Simulation summary

HSE06 on r²SCAN geometries run on amorphous In-Ga-Zn-O (In:Ga:Zn = 1:1:2), O atom (bonded to 1 In, 1 Ga and 1 Zn at 1.83 to 2.03 Å), defect-free, quenched sample 6 (remark: such values missed their lab check; a learned potential made the glass) finished: nuclear quadrupole coupling constant C_Q of ¹⁷O = 5.43 MHz
LAK on r²SCAN geometries run on amorphous InGaZnO4 of low density (4.75 g/cm³), O atom (bonded to 2 In and 1 Ga; 3.08 Å from the defect) at an O vacancy holding one H (charge -1; as H on metal; the missing O was bonded to 2 In and 1 Ga; nearest metals Ga at 1.8 Å, In at 2.2 Å, Zn at 2.7 Å, Ga at 3.0 Å and In at 3.2 Å) (remark: such values missed their lab check; a learned potential made the glass; it may ionize in a larger cell; metals trap two of the electrons, and in HSE06 such forms are almost never as stable as charge +1) finished: nuclear quadrupole coupling constant C_Q of ¹⁷O = 4.82 MHz
HSE06 on r²SCAN geometries run on amorphous In-Ga mixed oxide with a molar In-to-Ga ratio of 1:5, O atom (bonded to 1 In and 2 Ga; 2.54 Å from the defect) at interstitial H (charge -1; as H on metal; nearest metals Ga at 1.6 Å, In at 2.5 Å, Ga at 3.0 Å, Ga at 3.2 Å and Ga at 3.5 Å) (remark: such values missed their lab check; a learned potential made the glass; usually not the lowest form at this charge) finished: nuclear quadrupole coupling constant C_Q of ¹⁷O = 5.37 MHz
DFT (r2SCAN) run on amorphous In-Ga oxide (In:Ga = 1:2), O atom (bonded to 1 In and 2 Ga; 2.71 Å from the defect) at an O vacancy holding one H (charge -1; as H on metal; the missing O was bonded to 4 Ga; nearest metals Ga at 1.7 Å, Ga at 2.0 Å, Ga at 2.2 Å, Ga at 2.2 Å and Ga at 3.3 Å) (remark: such values missed their lab check; a learned potential made the glass; it may ionize in a larger cell; metals trap two of the electrons, and in HSE06 such forms are almost never as stable as charge +1) finished: nuclear quadrupole coupling constant C_Q of ¹⁷O = 5.31 MHz, quadrupole asymmetry parameter η = 0.59
HSE06 on r²SCAN geometries run on amorphous In-Ga-Zn-O (In:Ga:Zn = 1:3:6), O atom (bonded to 1 In, 1 Ga and 1 Zn; to 1 In and 2 Ga without the defect; 3.18 Å from the defect) at an O vacancy holding one H (charge +1; as H on metal; the missing O was bonded to 2 In, 1 Ga and 1 Zn; nearest metals In at 1.8 Å, Zn at 2.2 Å, Ga at 2.2 Å, In at 2.5 Å and Zn at 3.4 Å) (remark: such values missed their lab check; a learned potential made the glass; includes a lasting rearrangement of the glass) finished: nuclear quadrupole coupling constant C_Q of ¹⁷O = 3.84 MHz
HSE06 on r²SCAN geometries run on amorphous In-Ga-Zn oxide (In:Ga:Zn = 3:1:2), O atom (bonded to 3 In and 1 Zn; 3.39 Å from the defect) at an O vacancy holding one H (charge -1; as H on metal; the missing O was bonded to 3 In and 1 Zn; nearest metals In at 1.7 Å, In at 2.1 Å, In at 2.5 Å, In at 2.7 Å and Zn at 3.7 Å) (remark: such values missed their lab check; a learned potential made the glass; it may ionize in a larger cell; metals trap two of the electrons, and in HSE06 such forms are almost never as stable as charge +1) finished: nuclear quadrupole coupling constant C_Q of ¹⁷O = 2.83 MHz
LAK on r²SCAN geometries run on amorphous In-Ga-Zn oxide (In:Ga:Zn = 3:1:1), O atom (bonded to 2 In and 1 Zn at 1.87 to 2.11 Å), defect-free, quenched sample 3 (remark: such values missed their lab check; a learned potential made the glass) finished: nuclear quadrupole coupling constant C_Q of ¹⁷O = 4.91 MHz
LAK on r²SCAN geometries run on amorphous In-Ga oxide (In:Ga = 3:1), O atom (bonded to 4 In; 3.97 Å from the defect) at interstitial H (charge -1; as a hydroxyl; nearest metals In at 2.6 Å, In at 2.7 Å, In at 2.8 Å, In at 2.9 Å and In at 3.1 Å) (remark: such values missed their lab check; a learned potential made the glass; it may ionize in a larger cell; metals trap two of the electrons, and in HSE06 such forms are almost never as stable as charge +1) finished: nuclear quadrupole coupling constant C_Q of ¹⁷O = -1.77 MHz
LAK on r²SCAN geometries run on amorphous In-Ga-Zn-O (In:Ga:Zn = 2:3:1), O atom (bonded to 2 In and 2 Zn; 3.80 Å from the defect) at an O vacancy (charge +2; the missing O was bonded to 2 In, 1 Ga and 1 Zn; nearest metals Ga at 1.7 Å, Zn at 2.1 Å, In at 2.4 Å, In at 2.5 Å and In at 3.5 Å) (remark: such values missed their lab check; a learned potential made the glass; includes a lasting rearrangement of the glass) finished: nuclear quadrupole coupling constant C_Q of ¹⁷O = -1.66 MHz
r²SCAN with semicore states run on amorphous In-Zn mixed oxide with a molar In-to-Zn ratio of 1:3, O atom (bonded to 1 In and 3 Zn at 1.95 to 2.05 Å), defect-free, quenched sample 2 (remark: such values missed their lab check; a learned potential made the glass) finished: nuclear quadrupole coupling constant C_Q of ¹⁷O = -1.61 MHz
DFT (r2SCAN) run on amorphous In-Zn mixed oxide with a molar In-to-Zn ratio of 5:1, O atom (bonded to 2 In and 2 Zn; 3.81 Å from the defect) at interstitial H (charge -1; as H on metal; nearest metals In at 1.9 Å, In at 1.9 Å, Zn at 2.8 Å, Zn at 2.9 Å and In at 3.1 Å) (remark: such values missed their lab check; a learned potential made the glass; usually not the lowest form at this charge; includes a lasting rearrangement of the glass) finished: nuclear quadrupole coupling constant C_Q of ¹⁷O = -2.43 MHz, quadrupole asymmetry parameter η = 0.83
LAK on r²SCAN geometries run on amorphous In-Ga-Zn-O (In:Ga:Zn = 4:2:3), O atom (bonded to 2 In and 2 Zn; 3.38 Å from the defect) at interstitial H (charge -1; as H on metal; nearest metals In at 1.7 Å, In at 2.4 Å, In at 3.1 Å, Zn at 3.3 Å and Zn at 3.6 Å) (remark: such values missed their lab check; a learned potential made the glass; usually not the lowest form at this charge) finished: nuclear quadrupole coupling constant C_Q of ¹⁷O = -2.53 MHz